Formula; Space group; Method; L*; a* value; CIELAB b*; Metric chroma C*_ab
BaNiIrGa; R3m; DFT (r2SCAN); 78; 0.00; 8; 8
Hf2FePd; P4/mmm; DFT (r2SCAN); 74; 1; -1; 1
Y3Zn9Al2; Immm; DFT (r2SCAN); 80; -1; 1; 1
Ba6Au3N2; I4/mmm; DFT (r2SCAN); 61; -6; 18; 19
FePt; Pmma; DFT (r2SCAN); 82; -2; 2; 3
Y4Ge2C; Cmce; DFT (r2SCAN); 72; -4; 5; 6
Zr5TiN6; C2/m; DFT (r2SCAN); 94; -3; 16; 16
LaMg4Pt; Pmma; DFT (r2SCAN); 83; 3; 3; 4